Computed values

## KLiFe2O4 (Pc, no. 7)
DFT (r2SCAN) results
ρ_calc: 3.19 g cm⁻³
energy above the convex hull of competing phases: 35 meV/atom
cohesive energy Ec: 4.72 eV/atom

## NaAlF4 (Cmcm, no. 63)
DFT (r2SCAN) results
ρ_calc: 2.95 g cm⁻³
energy above the convex hull of competing phases: 2 meV/atom
cohesive energy Ec: 4.98 eV/atom

## B1 YSe
r²SCAN+rVV10 results
ρ_calc: 5.90 g cm⁻³
cohesive energy Ec: 5.56 eV/atom
Fermi-level density of states: 0.49 per eV per atom

## ZnInGaS4 (R3m, no. 160)
r²SCAN+rVV10 results
ρ_calc: 4.27 g cm⁻³
energy above the convex hull of competing phases: 81 meV/atom
cohesive energy Ec: 3.59 eV/atom

## ScBeSi3 (Cmmm)
DFT (PBE) results
ρ_calc: 3.03 g cm⁻³
cohesive energy Ec: 4.51 eV/atom
Fermi-level density of states: 0.39 per eV per atom

## Ba2Sr2As2Te (R-3m, no. 166)
r²SCAN+rVV10 results
ρ_calc: 4.51 g cm⁻³
cohesive energy Ec: 3.98 eV/atom

## W3Re2Si3C (P63/mcm, no. 193)
DFT (r2SCAN) results
ρ_calc: 14.43 g cm⁻³
cohesive energy Ec: 6.78 eV/atom
Fermi-level density of states: 0.648 per eV per atom

## Na2Rh2F13 (P1, no. 1)
DFT (r2SCAN) results
ρ_calc: 3.31 g cm⁻³
energy above the convex hull of competing phases: 30 meV/atom
cohesive energy Ec: 3.29 eV/atom
Fermi-level density of states: 0.44 per eV per atom

## NaPbLuO4 (Pmc21)
DFT (r2SCAN) results
ρ_calc: 8.46 g cm⁻³
cohesive energy Ec: 5.00 eV/atom

## LaScSe3 (Pnma, no. 62)
r²SCAN+rVV10 results
ρ_calc: 5.46 g cm⁻³
energy above the convex hull of competing phases: -22 meV/atom
cohesive energy Ec: 5.50 eV/atom

## CuCoF6 (C2/m)
r²SCAN+U results
ρ_calc: 4.13 g cm⁻³

## FeRh4 (I4/m)
DFT (r2SCAN) results
ρ_calc: 11.49 g cm⁻³
cohesive energy Ec: 5.35 eV/atom
Fermi-level density of states: 1.08 per eV per atom

## Ag2GaBS4 (I-4, no. 82)
DFT (r2SCAN) results
ρ_calc: 4.69 g cm⁻³
energy above the convex hull of competing phases: 20 meV/atom
cohesive energy Ec: 3.81 eV/atom

## TlInGeTe4 (I-4)
r²SCAN+rVV10 results
ρ_calc: 6.09 g cm⁻³
cohesive energy Ec: 2.97 eV/atom

## FeCr2Br6 (Cc, no. 9)
r²SCAN+U+rVV10 results
ρ_calc: 4.54 g cm⁻³

## LuOCl (R-3m, no. 166)
r²SCAN+D4 results
ρ_calc: 6.83 g cm⁻³
energy above the convex hull of competing phases: -98 meV/atom